DFT results

r2SCAN meta-GGA predicts that GdSF (P4/nmm) (at a temperature of 600 K) has a lattice thermal conductivity (a) of 2.7 W/(m K), a lattice thermal conductivity (b) of 2.7 W/(m K) and a lattice thermal conductivity (c) of 2.2 W/(m K). r2SCAN meta-GGA gives Lu₂Mo₃O₁₂ (C2/c) (at a temperature of 600 K) a lattice thermal conductivity of 1.2 W/(m K), an isotopically pure lattice thermal conductivity of 1.2 W/(m K), a lattice thermal conductivity in 100 nm grains of 1.1 W/(m K), a lattice thermal diffusivity of 0.40 mm²/s, an isochoric heat capacity of 2.92 MJ/(m³ K) and a heat capacity weighted anharmonic linewidth percent of frequency of 7.5. r2SCAN+U gives GaGeMoO₆ (P4₂nm) (at a temperature of 300 K) a lattice thermal conductivity of 17 W/(m K), an isotopically pure lattice thermal conductivity of 17 W/(m K), a lattice thermal conductivity in 100 nm grains of 10 W/(m K), a lattice thermal diffusivity of 5.7 mm²/s, an isochoric heat capacity of 2.94 MJ/(m³ K) and a heat capacity weighted anharmonic linewidth percent of frequency of 1.5. r2SCAN meta-GGA predicts that LuBiO₃ (Pnma) (at a temperature of 600 K) has a lattice thermal conductivity (a) of 2.4 W/(m K), a lattice thermal conductivity (b) of 2.4 W/(m K) and a lattice thermal conductivity (c) of 2.7 W/(m K). r2SCAN+rVV10 predicts that CuPt-ordered In₂AsP (at a temperature of 600 K) has a lattice thermal conductivity of 12 W/(m K), an isotopically pure lattice thermal conductivity of 12 W/(m K), a lattice thermal conductivity in 100 nm grains of 4.8 W/(m K), a lattice thermal diffusivity of 7.9 mm²/s, an isochoric heat capacity of 1.52 MJ/(m³ K) and a heat capacity weighted anharmonic linewidth percent of frequency of 1.9. r2SCAN+U gives MgNiPdO4 (Imma) (at 300 K) a lattice thermal conductivity of 35 W/(m K), an isotopically pure lattice thermal conductivity of 36 W/(m K), a lattice thermal conductivity in 100 nm grains of 13 W/(m K), a lattice thermal diffusivity of 12 mm²/s, an isochoric heat capacity of 2.83 MJ/(m³ K) and a heat capacity weighted anharmonic linewidth percent of frequency of 0.73. r2SCAN+rVV10 predicts that SnF₄ (I4/mmm) (at a temperature of 600 K) has a lattice thermal conductivity of 2.9 W/(m K), an isotopically pure lattice thermal conductivity of 2.9 W/(m K), a lattice thermal conductivity in 100 nm grains of 2.7 W/(m K), a lattice thermal diffusivity of 0.95 mm²/s, an isochoric heat capacity of 3.09 MJ/(m³ K) and a heat capacity weighted anharmonic linewidth percent of frequency of 7.5. r2SCAN meta-GGA gives Rh2Al9 (P21/c) (at 300 K) (remark: metallic, and in good metals electrons carry most of the heat; the lattice part leaves out scattering by electrons, so may be too high) a lattice thermal conductivity (a) of 2.5 W/(m K), a lattice thermal conductivity (b) of 2.4 W/(m K) and a lattice thermal conductivity (c) of 2.5 W/(m K). r2SCAN+rVV10 gives TaS₃ (C2/m) (at a temperature of 300 K) (remark: metallic, and in good metals electrons carry most of the heat; the lattice part leaves out scattering by electrons, so may be too high) a lattice thermal conductivity (a) of 1.3 W/(m K), a lattice thermal conductivity (b) of 19 W/(m K) and a lattice thermal conductivity (c) of 3.3 W/(m K). r2SCAN+rVV10 gives Y4AgBiS8 (R3m) (at 600 K) a lattice thermal conductivity of 0.92 W/(m K), an isotopically pure lattice thermal conductivity of 0.92 W/(m K), a lattice thermal conductivity in 100 nm grains of 0.76 W/(m K), a lattice thermal diffusivity of 0.59 mm²/s, an isochoric heat capacity of 1.56 MJ/(m³ K) and a heat capacity weighted anharmonic linewidth percent of frequency of 5.6. r2SCAN meta-GGA predicts that Li₃VO₄ (Pmn2₁) (at a temperature of 600 K) has a lattice thermal conductivity of 7.3 W/(m K), an isotopically pure lattice thermal conductivity of 7.3 W/(m K), a lattice thermal conductivity in 100 nm grains of 5.9 W/(m K), a lattice thermal diffusivity of 2.0 mm²/s, an isochoric heat capacity of 3.57 MJ/(m³ K) and a heat capacity weighted anharmonic linewidth percent of frequency of 3.9. r2SCAN+rVV10 gives AgInTeSe (I2₁2₁2₁) (at a temperature of 300 K) a lattice thermal conductivity (a) of 0.70 W/(m K), a lattice thermal conductivity (b) of 0.78 W/(m K) and a lattice thermal conductivity (c) of 0.65 W/(m K). r2SCAN meta-GGA gives Sr₃LaNb₃O₁₂ (R3) (at a temperature of 300 K) a lattice thermal conductivity of 2.2 W/(m K), an isotopically pure lattice thermal conductivity of 2.2 W/(m K), a lattice thermal conductivity in 100 nm grains of 1.8 W/(m K), a lattice thermal diffusivity of 0.90 mm²/s, an isochoric heat capacity of 2.47 MJ/(m³ K) and a heat capacity weighted anharmonic linewidth percent of frequency of 4.0. r2SCAN meta-GGA predicts that Mg₂ScNbO₆ (R3) (at a temperature of 300 K) has a lattice thermal conductivity of 8.8 W/(m K), an isotopically pure lattice thermal conductivity of 8.8 W/(m K), a lattice thermal conductivity in 100 nm grains of 5.5 W/(m K), a lattice thermal diffusivity of 3.1 mm²/s, an isochoric heat capacity of 2.83 MJ/(m³ K) and a heat capacity weighted anharmonic linewidth percent of frequency of 1.6. r2SCAN meta-GGA predicts that Ca₂(O₂)F₂ (C2/m) (at a temperature of 300 K) has a lattice thermal conductivity (a) of 9.8 W/(m K), a lattice thermal conductivity (b) of 9.8 W/(m K) and a lattice thermal conductivity (c) of 8.7 W/(m K). r2SCAN+rVV10 gives Mg₄MnSe₅ (I4̄) (at a temperature of 300 K) a lattice thermal conductivity of 16 W/(m K), an isotopically pure lattice thermal conductivity of 17 W/(m K), a lattice thermal conductivity in 100 nm grains of 6.8 W/(m K), a lattice thermal diffusivity of 11 mm²/s, an isochoric heat capacity of 1.48 MJ/(m³ K) and a heat capacity weighted anharmonic linewidth percent of frequency of 0.87.